DFT results

When a Fe_Mg center in rock salt magnesium oxide is calculated with HSE06 (remark: less sure for a partly filled d or f shell; the host's gap may be too narrow; this method missed its lab check), the (0/+) CTL above the VBM is 2.96 eV, the (0/+) CTL below the CBM is 3.58 eV, the (-/0) CTL above the VBM is 6.03 eV and the (-/0) CTL below the CBM is 0.50 eV.

When the reaction O-H* + Ru(EtCp)2 → O-Ru(EtCp)* + EtCpH (Ru(EtCp)2 = bis(ethylcyclopentadienyl)ruthenium) on a-HfO2 slab with 6.7 surface OH per nm² (1.19 nm² supercell, gas pressure 10 Pa) is calculated with transition-state theory on HSE06-D3(BJ)//r2SCAN+rVV10 (remark: not checked against measurements; one patch of a glass that a learned potential made), the −kB d ln k_des/d(1/T) of the gaseous product at 250 °C is 1.11 eV and the log10 k in s⁻¹ for the product desorption step at 250 °C is 8.1.

We ran transition-state theory on CCSD(T)//PBE0-D3(BJ) on the gas-phase reaction Ru(EtCp)(dmpd) + HF → Ru(EtCp)F + Hdmpd (dmpd: 2,4-dimethylpentadienyl) (remark: not checked against measurements; the saddle lies below the separated products; the barrier from the reactants' complex may be much higher) and found that its log10(k′/s⁻¹), with k′ the pseudo-first-order rate constant at 100 Pa co-reactant and 200 °C is -9.2, its log10(k′/s⁻¹), with k′ the pseudo-first-order rate constant at 100 Pa co-reactant and 300 °C is -5.7 and its log10(k′/s⁻¹), with k′ the pseudo-first-order rate constant at 100 Pa co-reactant and 400 °C is -4.5.

When the hydroxylated β-Ga2O3(010) surface (5.8 terminal OH nm⁻², 5.8 bridging OH nm⁻²) after substitution of F for 5.8 OH nm⁻² (surface area of 1.37 nm² per cell) is calculated with r2SCAN+rVV10 (remark: from a provisional projection), the mean ICOHP of the intact Ga–O back bonds before modification, for surface Ga bonded to 1 F of the added atoms is -5.27 eV and the final-state average ICOHP of the unbroken back bonds to O of surface Ga atoms having 1 added F neighbors is -5.29 eV.

We ran PBEsol ΔSCF on r2SCAN+rVV10 geometries on a surface Ti atom (bonded to 5 N, and to C of the adsorbate; 0.1 Å below the adsorbate-free surface's top heavy atom) beside intact adsorbed (benzene)(1,3-cyclohexadiene)ruthenium on clean TiN(100) (areal coverage of 0.86 per square nanometer) (remark: its lab check passed, but had no case like this; partly dissociated, with a bond stretched by over 18%) and found that its Ti 2p3/2 chemical shift referenced to the substrate's own Ti 2p3/2 line is 0.04 eV.

When a Zn atom (bonded to 4 O; 3.43 Å from the defect) at an O vacancy (charge 0; the missing O was bonded to 3 In and 1 Ga; nearest metals In at 1.8 Å, In at 2.0 Å, In at 2.2 Å, Ga at 2.4 Å and Ga at 3.3 Å) in amorphous InGaZnO4 is calculated with r2SCAN (remark: such values missed their lab check; a learned potential made the glass), the ⁶⁷Zn quadrupolar coupling constant C_Q is -21.3 MHz and the quadrupolar asymmetry parameter ηQ is 0.60.

We ran transition-state theory on rev-vdW-DF2//r2SCAN+rVV10 (no better than guessing on published processes) on the initial uptake of HfI4 after the inhibitor butanal (100 Pa; a full layer wherever it stays) on bare ruthenium(0001) versus amorphous HfO2, OH coverage 6.7 nm⁻² (partial pressure of the precursor: 10 Pa) (remark: this method missed its lab check on sticking probabilities; first steps on ideal surfaces, not a film's selectivity; one patch of a glass that a learned potential made; this approach missed its lab check on selectivity; uptake on HfO2 is rough; uptake on Ru(0001) is rough) and found that its log10[uptake rate on Ru(0001) / uptake rate on HfO2] at 150 °C is -4.5, its log10[uptake rate on Ru(0001) / uptake rate on HfO2] at 250 °C is -4.8 and its log10[uptake rate on Ru(0001) / uptake rate on HfO2] at 350 °C is -4.9.

We ran r2SCAN molecular dynamics on one impact of a neutral 50 eV Ar atom on (2×1)-reconstructed silicon (100) surface with one bromine atom bonded to each dimer atom (incident along the normal, aimed at a point 0.1 Å from the highest atom, which is Br, on a line that passes 0.10 Å from Br 2.1 Å above the top and 0.70 Å from Si at the top, slab at 0 K, depths below the host's highest atom, negative above it) (remark: one trajectory, not a mean) and found that its E_kin of the slab at 43.5 fs is 36.60 eV, its E_kin of the slab at 83.9 fs is 23.49 eV and its E_kin of the slab at 588.8 fs is 8.33 eV.

When a C atom (in C11H22HfN3; bonded to H and 2 C) of reacted HfCp(NMe2)3 (split into C11H22HfN3 (on Al and Ru) and H (on Ru)) on clean RuAl(110) (areal coverage of 1.00 per square nanometer) is calculated with PBEsol ΔSCF on r2SCAN+rVV10 geometries (remark: its lab check passed, but had no case like this; other products may be lower), the C 1s core-level binding energy relative to EF (calibrated against one experimental peak) is 283.86 eV.

When In3 Pd2 [P-3m1, No. 164] is calculated with HSE06 (remark: not checked against measurements), the ρ₀λ product along a (constant mean free path approximation) is 13.0 ×10⁻¹⁶ Ω m², the resistivity–mean free path product for transport along c, constant-λ approximation is 19.0 ×10⁻¹⁶ Ω m² and the (ρ₀λ)_avg, average over transport directions, constant mean free path is 14.5 ×10⁻¹⁶ Ω m².

We ran ωB97X-D3(BJ) on an intermediate complex in the ligand exchange RuCl2(CO)3 + BH3 → RuHCl(CO)3 + BH2Cl in the gas phase (on the singlet surface, new bonds made with the old ones still present) and found that its S − ΣS(free reactants) at 298 K, 1 bar is -156.1 J/(mol K), its r(Ru–B) for the extra bond linking the two reactants is 2.46 Å, its order of the additional ruthenium-boron bond between the two reacting species from Mayer analysis is 0.22 and its sum of Hirshfeld atomic charges Σq over the fragment from reactant 1 is 0.19 e.

When a self-supporting film (orientation (100), thickness 0.69 nm) of niobium arsenide [I4_1md, No. 109] (4-atomic-layer-thick film) is calculated with r2SCAN, the relaxed interlayer spacing d_1,2 (layers numbered from the top) is 1.629 Å, the relaxed interlayer spacing d_2,3 (layers numbered from the top) is 1.824 Å and the relaxed interlayer spacing d_3,4 (layers numbered from the top) is 1.629 Å.

We ran PBEsol with a finer k-mesh on r2SCAN+rVV10 geometries on a wurtzite AlN (0001) film sandwiched between short-circuited SrO-terminated SrNbO3(001) electrodes (8-cation-layer film, SrNbO3 (cubic perovskite) strained to the film lattice, abrupt monodomain model) (remark: the same calculation in r2SCAN+rVV10 missed its lab check; the electrode is strained by up to 5.7%; an electrode reconstructed; sensitive to spin; includes any change in the interface's bonding) and found that its change in electron barrier height on polarisation reversal (pointing away from the electrode minus towards it) is 2.92 eV.

We ran harmonic transition-state theory on rev-vdW-DF2 on Ta(HBr)(NH2)* dissociation into Ta(NH2)* + HBr* on the nitrogen-terminated (10-11) surface of ε-TaN (remark: this method missed its lab check on barriers) and found that its 200 °C forward rate constant, log10(k/s⁻¹) is 8.0, its 300 °C forward rate constant, log10(k/s⁻¹) is 9.0, its 400 °C forward rate constant, log10(k/s⁻¹) is 9.6 and its common logarithm of the rate constant of the back reaction in s⁻¹ per site, at 300 °C and unit coverages is 7.9.

We ran harmonic transition-state theory on r2SCAN+rVV10//rev-vdW-DF2 on the reaction SiH2OC(CH3)(CHC(CH3)(O))* → SiHOC(CH3)(CHC(CH3)(O))* + H* on Ni/Si-terminated NiSi(111) (remark: the same calculation in rev-vdW-DF2 missed its lab check on barriers; the barrier may be too low, as DFT didn't follow the whole path) and found that its 200 °C forward rate constant, log10(k/s⁻¹) is 7.7, its 300 °C forward rate constant, log10(k/s⁻¹) is 8.6, its 400 °C forward rate constant, log10(k/s⁻¹) is 9.2 and its common logarithm of the rate constant of the back reaction in s⁻¹ per site, at 300 °C and unit coverages is 4.9.

When the gas-phase electron-impact dissociative ionization e + PtO(OH)2 → Pt(OH)2⁺ + O + 2e is calculated with PBE0-D3(BJ)//ωB97X-D3(BJ) (remark: not checked against measurements; a ground state's spin is unsure), the Eth (thermochemical, 0 K) is 12.55 eV.